NbSn$_2$S$_4$Se$_2$ in C2/m, No. 12
functional: TM
remark: doubtful: it includes the strain energy of another functional's geometry
ΔE$_f$: -0.63 eV/atom

Zr$_4$C$_2$TeSe(11$\bar{2}$0) slab in P$\bar{6}$m2, No. 187, 5.2 Å film
functional: DFT (PBEsol)
WF: 3.80 eV

CaCuBN in P4/nmm, No. 129, Na-on-Ca substitution (Na$_{Ca}$), 1 in 8
functional: SevenNet-0 (machine-learned potential)
remark: doubtful: it relaxed to a cell whose proportions differ from the given one's by over 8%
substitutional energy: 1.85 eV

Cs2OsO2Cl4 in I4/mmm, (100) surface, 3.6 Å film
functional: MACE-MPA-0 (machine-learned potential)
surface formation energy: 0.18 J/m^2

AgFeI$_4$ in I$\bar{4}$, No. 82, neutral Ag vacancy (V$_{Ag}$), 30-atom cell, from the pure elements
functional: SCAN+rVV10
remark: not the ground state; doubtful: it includes the strain energy of another functional's geometry
energy of formation: 0.87 eV

W$_2$Mo$_2$S$_7$Te in Pm, No. 6, Bi-on-Mo substitution (Bi$_{Mo}$) (next to 5 S and 1 Te), 1 in 4
functional: HSE06+D3(BJ)
remark: doubtful
M$_{tot}$ per cell: 0.500 μB
highest spin moment of any atom: 0.089 μB

LiAl$_2$Pt$_3$Pd$_6$ in C2/m, No. 12
functional: DFT (PBEsol)
v$_L$ (polycrystal): 4.774 km/s
aggregate shear-wave velocity V$_S$: 2.341 km/s
Debye temperature derived from elastic moduli: 322.9 K

double perovskite MgLa$_2$ZrO$_6$(010) slab, 5.8 Å film
functional: TM
remark: doubtful: it includes the strain energy of another functional's geometry
surface formation energy: 1.32 J/m^2

anatase titanium dioxide
functional: hybrid DFT (HSE06)
calculated E$_g$ (direct): 4.035 eV
experiment: smallest direct gap 3.5 eV (anatase)

TaFePt$_{14}$ in P4/mmm, No. 123, neutral N interstitial defect (N$_{i}$), 32-atom cell, from the pure elements
functional: DFT (r2SCAN)
energy of formation: 2.67 eV

TiNb$_2$Mo$_4$Al in R$\bar{3}$m, No. 166
functional: PET-OMat-S (machine-learned potential)
V/N: 16.3 Å³ per atom

BaCuZn$_2$(11$\bar{2}$0) slab in R3m, No. 160, 6.5 Å film
functional: PET-OMat-S (machine-learned potential)
surface formation energy: 0.59 J/m^2